{"formula": "stibnite Sb2S3", "sg": "Pnma", "case": "Pd on Sb's site, on the 4c site with 5 S neighbours at a mean 2.70 Å", "xc": "G0W0@r2SCAN + r2SCAN+rVV10 relaxation energies", "remark": "less sure for a partly filled d or f shell; not converged with the cell's size; not checked against measurements", "transition level above valence band (+1/0) [eV]": 0.36, "transition level above valence band (0/-1) [eV]": 0.73, "transition level above valence band (-1/-3) [eV]": 1.31}
{"formula": "amorphous In-Ga-Zn oxide (In:Ga:Zn = 1:3:2)", "case": "Ga atom (bonded to 4 O; 2.82 Å from the defect) at interstitial H (charge -1; as a hydroxyl; nearest metals Ga at 2.3 Å, Zn at 2.4 Å, Zn at 2.7 Å, In at 2.8 Å and Ga at 2.8 Å)", "xc": "DFT (r2SCAN)", "remark": "such values missed their lab check; a learned potential made the glass; metals trap two of the electrons, and in HSE06 such forms are almost never as stable as charge +1; includes a lasting rearrangement of the glass", "quadrupole coupling C_Q of ⁷¹Ga [MHz]": -10.0, "field-gradient asymmetry η": 0.82}
{"formula": "polar orthorhombic (Pca21) HfO2 with Lu on 6.25% of the cation sites and compensating vacancies on 1.56% of the O sites", "case": "clamped to the polar phase's (001) plane at 0% biaxial strain, in its own lowest orientation, one quasi-random Hf30Lu2O63 cell", "xc": "DFT (r2SCAN)", "remark": "not checked against measurements", "shortest edge of the pseudocubic cell [Å]": 5.041, "middle edge of the pseudocubic cell [Å]": 5.083, "longest edge of the pseudocubic cell [Å]": 5.255}
{"formula": "α-cristobalite SiO₂(101) with 4.9 Q³ silanols/nm²", "case": "C atom (in C9H22O4V; bonded to 3 H and C; one of 6 alike) of the adsorbed product of the step O-H* + VO(OiPr)3 → O-V(OH)(OiPr)3*, areal coverage of 0.61 per square nanometer", "xc": "HSE06 ΔSCF on r2SCAN+rVV10 geometries", "remark": "not checked against measurements; the product may have lower forms", "core-level C 1s binding-energy shift (relative to C bonded to 3 H and C in gaseous VO(OiPr)3) [eV]": 0.04}
{"formula": "*CHCHNH → *CHCHN + *H on the Co/Si-terminated CoSi₂(110) facet", "xc": "harmonic transition-state theory on r2SCAN+rVV10//rev-vdW-DF2", "remark": "the same calculation in rev-vdW-DF2 missed its lab check on barriers", "log10 of the forward rate constant in s⁻¹ (200 °C)": -0.6, "log10 of the forward rate constant in s⁻¹ (300 °C)": 1.8, "log10 of the forward rate constant in s⁻¹ (400 °C)": 3.5, "log10 of the backward rate constant in s⁻¹ (300 °C, per site at unit coverages)": 3.1}
{"formula": "bare Mo(110)", "case": "band of the bend of CH bonded to two C and Mo (mixed with the C-C stretch of CH bonded to two C and Mo; the higher in wavenumber of 2 such; one mode per cell) at the reacting site before the step C5H5* + H* → CpH (earlier: CpH dissociates at a bond to H), 1.1 nm² cell", "xc": "DFT-PBEsol", "remark": "such values missed their lab check in r2SCAN+rVV10", "harmonic wavenumber [cm-1]": 1307}
{"formula": "monoclinic ZrO2", "sg": "P21/c", "case": "In on Zr's site, charge +1, spin 1, about C1 symmetry, nucleus: O with 2 Zr at 2.17 to 2.32 Å and 1 In at 2.21 Å, with the most spin", "xc": "hybrid DFT (HSE06)", "remark": "a lower, rearranged state exists", "principal ¹⁷O hyperfine value (smallest in size) [MHz]": 37.3, "principal ¹⁷O hyperfine value (middle in size) [MHz]": 40.6, "principal ¹⁷O hyperfine value (largest in size) [MHz]": -148, "core-polarization part of the isotropic ¹⁷O hyperfine coupling [MHz]": 54.3}
{"formula": "Si dangling bond (backed by three Si) with added SH near the interface of SiO2 on Si0.75Ge0.25(001) strained to Si", "case": "distance from interface 2 into the Si₀.₇₅Ge₀.₂₅: 0.8 Å", "xc": "hybrid DFT (HSE06)", "remark": "one site in one model; the site was built around H, so may be tight; a lower structure may be missing; its depth differs with its charge; not checked against measurements", "passivation reaction energy (negative if exothermic) exchanging atoms with orthorhombic S8 and H2 molecules (Fermi level at mid-gap of Si0.75Ge0.25) [eV]": -0.99, "passivation reaction energy (negative if exothermic) from H2S, releasing 1/2 H2 (Fermi level at mid-gap of Si0.75Ge0.25) [eV]": -0.56}
{"formula": "Ga on Hf's site near the interface of amorphous HfO2 on amorphous InGaZnO4", "case": "1.7 Å into the amorphous HfO2 from interface 2, at a site bonded to 6 O", "xc": "hybrid DFT (HSE06)", "remark": "one site in one model; shallow levels aren't counted", "stable charge with the Fermi level at the VBM of amorphous InGaZnO4 [e]": 1, "stable charge with the Fermi level at the CBM of amorphous InGaZnO4 [e]": -1}
{"formula": "monoclinic HfO2", "sg": "P21/c", "case": "Ca on Hf's site next to Si on Hf's site, charge -1, spin 1/2, about C1 symmetry, nucleus: Si with 5 O at 1.67 to 1.84 Å, part of the defect, 1.73 Å from the atom with the most spin", "xc": "PBEsol on HSE06 geometries", "remark": "this charge is never the stable one; the isotropic part lacks core polarization", "isotropic ²⁹Si hyperfine coupling a [MHz]": 17.5, "axial ²⁹Si hyperfine coupling b (A∥ = a + 2b) [MHz]": -0.45}
{"formula": "diffusion of the interstitial H along the coincidence interface of Si-terminated CoSi2(111) with bcc Ta(110)", "case": "5:8 interface supercell, azimuthal rotation 24.7°, misfit strain of 0.5% and -1.5% taken up by Ta", "xc": "RPBE", "remark": "the same calculation in r2SCAN missed its lab check; an idealized interface; the defect probably lies lower away from the interface", "migration barrier (along [-101]) [eV]": 0.27, "migration barrier (along [1-21]) [eV]": 0.27, "migration barrier in the easiest direction minus the bulk's [eV]": 0.06, "migration barrier in the easiest direction minus the bulk's, plus the segregation energy [eV]": -0.90}
{"formula": "bixbyite In2O3", "sg": "Ia-3", "case": "Os on In's site, on the In site with 6 O neighbours at a mean 2.19 Å, net spin 2 μB at charge +3 and 3 μB at charge +2, in a metastable form at charge +2", "xc": "hybrid DFT (HSE06)", "remark": "from an extrapolated curve; such barriers missed their lab check, and real ones can be far lower", "classical capture barrier from the configuration-coordinate curves (electron capture at charge +3) [eV]": 0.05}
{"formula": "TS2 for H₃PO₄-assisted Si–Ge hydrolysis of SiH₂(OH)-GeH₃ (SiGe cluster model) in water", "case": "3 further explicit waters, etchant at 1 mol/L, direct path with no adduct; at this point: H transfer", "xc": "B3LYP-D4/C-PCM", "Si-Ge distance (bond to the leaving group) [Å]": 4.486, "magnitude of the imaginary frequency [cm-1]": 690}
{"formula": "HfZrO4", "sg": "Pc", "case": "W on Hf's site next to interstitial H, polar orthorhombic phase, Hf and Zr in alternate (001) planes, charge -2, spin 1/2, about C1 symmetry, nucleus: O with 2 Zr at 2.03 to 2.15 Å and 1 Hf at 2.12 Å, 3.25 Å from the atom with the most spin", "xc": "r2SCAN on HSE06 geometries", "remark": "in a test radical the isotropic part was over 25% off the all-electron value", "isotropic ¹⁷O hyperfine coupling a [MHz]": -7.21, "axial ¹⁷O hyperfine coupling b (A∥ = a + 2b) [MHz]": -1.64}
{"formula": "α-AlF3(01-12) at its sixfold site", "case": "reaction Al(CH3)* + F* + CH4(g) → Al(CH3)2* + HF(g) at a top Al atom (originally bonded to 6 F), 1.92 nm² cell", "xc": "HSE06-D3(BJ)//r2SCAN+rVV10", "remark": "not checked against measurements", "reaction energy of the ligand's uptake [eV]": 2.95}
{"formula": "diamond (Fd-3m) with Sn_C defects at a concentration of 5.5×10²¹ cm⁻³ (site fraction 3.12%)", "case": "neutral dopants on a regular lattice, r2SCAN cell of the dopant-free crystal, SOC off", "xc": "TASK on r2SCAN geometries", "remark": "not checked against measurements", "shift on doping of the lowest level into which the valence band edge splits [eV]": -1.656, "spectral weight of the lowest level into which the valence band edge splits [%]": 26, "shift on doping of the second-lowest level into which the valence band edge splits [eV]": 0.795, "spectral weight of the second-lowest level into which the valence band edge splits [%]": 64}
{"formula": "beta-silicon nitride", "case": "pair made of Al on the Si site and O on the N site, 3-coordinate N site, mean N–Si bond length 1.73 Å, spin-only moments 0 μB (charge 0) and 1 μB (charge -1)", "xc": "DD-r2SCAN", "remark": "one charge is never the lowest (negative U)", "transition level above valence band (0/-1) [eV]": 5.81, "transition level below conduction band (0/-1) [eV]": 1.14}
{"formula": "hexagonal gallium(III) nitride", "case": "pair made of Be on the Ga site and a missing N atom, minimum-energy configuration at every charge state", "xc": "hybrid DFT (HSE06)", "remark": "not checked against measurements", "relaxation volume (charge 0) [Å³]": -8.2, "slope of the formation energy with tensile biaxial strain in the (001) plane (charge 0) [meV/%]": 275, "slope of the formation energy with tensile strain under uniaxial stress along [100] (charge 0) [meV/%]": 94}
{"formula": "pristine MgO(100)", "case": "Cl atom (bonded to Si, and to Mg of the surface; Cl-Si 2.29 Å, Cl-surface Mg 2.49 Å; one of 2 alike) of intact adsorbed SiHCl3, areal coverage of 0.71 per square nanometer", "xc": "r2SCAN ΔSCF on r2SCAN+rVV10 geometries", "remark": "not checked against measurements; a bond of the surface opens", "core-level Cl 2p3/2 binding-energy shift (relative to Cl bonded to Si in gaseous SiHCl3) [eV]": -3.41, "initial-state part of the Cl 2p3/2 shift (relative to Cl bonded to Si in gaseous SiHCl3) [eV]": -2.21, "final-state (screening) part of the Cl 2p3/2 shift (relative to Cl bonded to Si in gaseous SiHCl3) [eV]": -1.20}
{"formula": "H/AlN(0001), with the reaction site excluded from the H coverage", "case": "reaction GaCl(g) + NH2* → NH(GaHCl)* (insertion in a surface bond) at a surface Al atom, H on 3 of every 4 surface atoms, including a neighbouring Al, 1.00 nm² slab cell", "xc": "r2SCAN+rVV10", "remark": "not checked against measurements; a lower path may exist; other bonds change too; the surface rearranged as it relaxed", "reverse barrier [eV]": 2.00}
{"formula": "reaction Cu(P(CH3)3)Cp(g) + 1/2 H2(g) → Cu(s) + CpH(g) + P(CH3)3(g)", "xc": "ωB97M(2) with measured sublimation enthalpies", "remark": "the same calculation in ωB97M-V missed its lab check", "reaction enthalpy at 298 K [eV]": 0.28}
{"formula": "a-InGaZnO₄ terminated by OH at an areal density of 6.9 nm⁻²", "case": "band of the Zn-O stretch of O bonded to two Ga and two Zn (mixed with the Zn-C stretch of CH2 bonded to C and Zn; one mode per cell) at the reacting site after the step O-H* + ZnEt2 → O-ZnEt* + C2H6, cell area 1.2 nm²", "xc": "r2SCAN+rVV10", "remark": "such values missed their lab check in r2SCAN+rVV10; one small patch, and a learned potential made the glass; noisy force constants; the product may have lower forms", "harmonic wavenumber [cm-1]": 583, "harmonic wavenumber with D in place of H [cm-1]": 576}
{"formula": "solid Fe(C14H8F6) (C14H8F6 has SMILES FC1(F)C(F)(F)C(F)([c-]2cccc2)C1(F)[c-]1cccc1)", "case": "crystal of discrete molecules packed in P21/c, 4 f.u. in the primitive cell", "xc": "r2SCAN+rVV10//rev-vdW-DF2", "remark": "the same calculation in rev-vdW-DF2 missed its lab check on differences between like compounds; melting and decomposition are ignored", "log10 of the vapor pressure in Pa (25 °C)": -3.9, "log10 of the vapor pressure in Pa (50 °C)": -2.4, "log10 of the vapor pressure in Pa (100 °C)": 0.0, "log10 of the vapor pressure in Pa (150 °C)": 1.9, "sublimation temperature at a vapor pressure of 1 Torr [K]": 432}
{"formula": "alpha-Al2O3", "sg": "R-3c", "case": "N on O's site next to interstitial Cu, charge -1, spin 1/2, about C1 symmetry, nucleus: Cu with 1 N at 1.93 Å, 3 O at 2.01 to 2.29 Å and 2 Al at 2.12 to 2.25 Å, part of the defect, 2.12 Å from the atom with the most spin", "xc": "PBEsol on HSE06 geometries", "remark": "not checked against measurements; this charge is never the stable one", "quadrupole coupling eQVzz/h of ⁶³Cu [MHz]": 46.0}